Computed values

compound, case, method, remark, dissociation energy D_0 [eV]
the gas-phase dissociation GaH(NH2)⁺ → GaH⁺ + NH2, -, ωB97M-V//ωB97X-D3(BJ), not checked against measurements, 3.81
reaction CuO⁺(g) → Cu⁺(g) + O(g), -, ωB97M-V//ωB97X-D3(BJ), not checked against measurements, 1.26
dissociation of gaseous C2H5Br⁺ into C2H5 and Br⁺, parent molecule: bromoethane, ωB97M-V//ωB97X-D3(BJ), not checked against measurements, 4.51
dissociation of gaseous C2HF5⁺ into CF3CHF and F⁺, parent molecule: pentafluoroethane, ωB97M-V//ωB97X-D3(BJ), not checked against measurements, 10.58
the gas-phase dissociation SiCl3(NEt2)⁻ → SiCl2(NEt2) + Cl⁻, -, ωB97M-V//ωB97X-D3(BJ), not checked against measurements, 1.42
gas-phase dissociation Ta(tBu)Cl4⁺ → TaCl4⁺ + tBu, -, ωB97M-V//ωB97X-D3(BJ), not checked against measurements, 0.91
gas-phase dissociation W(NtBu)(NMe2)2⁺ → W(NMe2)2 + NtBu⁺ (rearranged), -, ωB97M-V//ωB97X-D3(BJ), not checked against measurements; a ground state's spin is unsure, 5.93
gas-phase dissociation GeCp(OH)⁺ (rearranged) → Ge(OH)⁺ + Cp, -, ωB97M-V//ωB97X-D3(BJ), not checked against measurements, 1.36